DFT results

[GGA-PBEsol] a 3-atom Co cluster on β-Si3N4(10-10) with 4.5 NH2 and 4.5 NH per nm², unreacted with the surface (remark: the same calculation in r2SCAN+rVV10 missed its lab check; may include a change of the surface itself; an atom lies within the surface; the flat form isn't level): energy of the heaped or upright form relative to the flat-lying form = 0.19 eV
[GGA-PBEsol] supported Nb_4 cluster on bare θ-TaN(0001), Ta-terminated, prior to any reaction with the substrate (remark: the same calculation in r2SCAN+rVV10 missed its lab check): energy of the heaped or upright form relative to the flat-lying form = 1.19 eV
[r2SCAN+rVV10] 2-atom rhenium nucleus on the clean monoclinic HfO2(-111) surface, prior to any reaction with the substrate (remark: this method missed its lab check; rests on an intact structure that is metastable against reacting with the surface; the heaped form may be barely stable, or a saddle): energy of the heaped or upright form relative to the flat-lying form = 0.96 eV